According to r²SCAN on r²SCAN+rVV10 geometries, a surface Al atom (bonded to 4 O, and to Cl of the adsorbate; 1.0 Å below the adsorbate-free surface's top heavy atom) beside reacted HfCl4 (split into Cl3Hf (on Al and O) and Cl (on Al)) on bare, unpassivated amorphous Al2O3 (at a coverage of 0.90/nm²) (remark: one small patch, and a learned potential made the glass; other products may be lower) has a Bader charge of Al (ground state) of 2.48 e and a Bader charge of Al (with the core hole, counting its charge) of 2.88 e.